{"compound": "lead cadmium selenide (PbCdSe₂)", "space_group": "P3m1, #156", "method": "PBE", "formation energy [eV/atom]": -0.49}
{"compound": "titanium tin sulfide (TiSnS₄)", "space_group": "P3̄m1, #164", "system": "-1.6% biaxial strain parallel to (0001)", "method": "SevenNet-0+D3(BJ) (machine-learned potential)", "energy relative to the unstrained cell [meV/atom]": 5.230, "mean in-plane stress, positive in tension [GPa]": -2.667}
{"compound": "YAl₄BN₆", "space_group": "P3m1, #156", "method": "PBE", "density [g/cm³]": 3.668, "mean distance to the nearest neighbour [Å]": 1.853, "lattice constant a [Å]": 3.147, "lattice constant c [Å]": 15.40, "mean distance from the Y site to its 4 nearest neighbours [Å]": 2.166}
{"compound": "intermetallic Ag₃In₂Sn", "space_group": "P4/mmm, #123", "method": "LAK", "remark": "doubtful: it includes the strain energy of another functional's geometry", "formation energy [eV/atom]": 0.14}
{"compound": "InGaAl2O6", "space_group": "R3", "method": "PBE+D3(BJ)", "remark": "doubtful", "hole mass (harmonic mean over directions) [m_e]": 1.658}
{"compound": "GaSe", "system": "sheet", "method": "PBEsol", "hole mass (harmonic mean over directions) [m_e]": 3.054}
{"compound": "HgPBr", "space_group": "Cm", "method": "LDA", "density of states within about 0.2 eV of the Fermi level [states/eV per atom]": 0.151, "mean Fermi velocity [10⁵ m/s]": 4.201}
{"compound": "tantalum tungsten nitride (TaW₂N₃)", "space_group": "P6̄m2, #187", "system": "+2% biaxial strain parallel to (0001)", "method": "r2SCAN+rVV10", "volume [Å³/atom]": 10.6}